Crystal, Symmetry, Case, Functional, Remark, Result
tetragonal Ga2CaSrH2F8, I4/mmm, "(100) in-plane biaxial strain of +2%, no out-of-plane cell relaxation", PBEsol, -, calculated minimum direct band gap 4.296 eV
Zr3Si3N8, P-6, -, PBEsol, -, me* 0.47 m₀
trigonal Al2LuYO6, P-3m1, -0.8% (0001) biaxial strain, r2SCAN, -, calculated bandgap 4.34 eV
orthorhombic WTiO5, Amm2, -, PET-OMat-S (machine-learned potential), without LO-TO splitting, ω_max(Γ) 807 cm^-1